DFT results

binary-encounter-Bethe (BEB) theory on Hartree-Fock orbitals with an ωB97M-V threshold run on gaseous [TaF5]2, name: tantalum pentafluoride dimer (remark: not checked against measurements; its ionization threshold is unsure; Hartree-Fock's electronic state may differ from DFT's) finished: total ionisation cross section σ_ion for 20 eV electrons = 0.643 Å², total ionisation cross section σ_ion for 30 eV electrons = 4.95 Å², total ionisation cross section σ_ion for 50 eV electrons = 10.3 Å², total ionisation cross section σ_ion for 70 eV electrons = 13.0 Å², total ionisation cross section σ_ion for 100 eV electrons = 14.6 Å², total ionisation cross section σ_ion for 200 eV electrons = 14.1 Å²